Simulation summary

| Crystal | Case | Functional | Remark | Result |
|---|---|---|---|---|
| bare TiN(100) surface | reaction HfCl4 → HfCl3* + Cl* at a full inhibitor layer of acetylacetone (enol) (bound by Hacac → C5H7O2* + ½ H2; 3.4 per nm²), less one molecule per cell,, surface cell area 1.78 nm² | r²SCAN+rVV10 | not checked against measurements; the top may be a constrained point on the way into the layer | transition-state energy (relative to the separated reactants) -1.12 eV; shift of the transition-state energy by the inhibitor (inhibited less uninhibited surface, each at its best site) 0.93 eV |
| amorphous SiBCN with 8% H (modelled as Si28B24N54C8H10) | one CH4 molecule, at one cell's bottleneck, in a ring of 4 Si, 3 B and 7 N atoms, centred 1.54 Å from the nearest atom of the undisturbed glass, closest contact H to B 1.56 Å | PBE0-D3(BJ) on r²SCAN+rVV10 geometries | not checked against measurements; the glass is a bond-switching model; for the intact gas, which may also react with the glass | barrier to permeation (highest point of the easiest path through the glass, relative to the free gas) 4.65 eV |